First-principles data

With LAK on r²SCAN geometries, we obtain for an O atom (bonded to 1 Ga and 3 Zn; 3.12 Å from the defect) at an O vacancy (charge 0; the missing O was bonded to 1 In, 1 Ga and 2 Zn; nearest metals Zn at 1.6 Å, Zn at 1.7 Å, In at 2.2 Å, Ga at 2.4 Å and Zn at 2.8 Å) in a-InGaZnO (In:Ga:Zn = 1:3:6) (remark: such values missed their lab check; a learned potential made the glass) a quadrupole coupling C_Q of ¹⁷O of -3.09 MHz.